DFT results

r2SCAN on r2SCAN+rVV10 geometries predicts that a surface Ru atom (bonded to 9 Ru, and to N of the adsorbate; 0.1 Å above the adsorbate-free surface's top heavy atom; one of 2 alike) beside intact adsorbed N2O on bare Ru(0001) (coverage 0.99 per nm²) (remark: at best metastable, as a reacted form is lower) has a Ru Bader charge (ground state) of 0.15 e and an atoms-in-molecules (AIM) charge on Ru with the core vacancy present and its charge counted of -0.13 e.